crystal; symmetry; system; method; remark; result
(101) face of alpha-cristobalite SiO2 carrying 4.9 hydroxyls per square nanometre as single silanols; -; "surface O atom (bonded to Si; accepting an H bond from N, accepting 2 H bonds from O; 0.1 Å below the adsorbate-free surface's top heavy atom) beside reacted Ta(NtBu)(NMe2)3 (turned into C10H29N4Ta (with H2 from the slab, on O)), areal coverage of 0.61 per square nanometer"; r2SCAN on r2SCAN+rVV10 geometries; other products may be lower; "Bader charge of O (ground state) -1.54 e; Bader charge of O (with the core hole, counting its charge) -0.86 e"
monoclinic HfO2; P21/c; C on O's site next to a vacancy of O, charge 0, on the O site with 3 Hf at 2.04 to 2.14 Å and the O site with 4 Hf at 2.14 to 2.25 Å, atom: O with 4 Hf at 2.03 to 2.28 Å, 4.1 Å from the defect; r²SCAN; -; "Bader charge of O (ground state) -1.32 e; change in the Bader charge of O (from the perfect crystal) 0.03 e"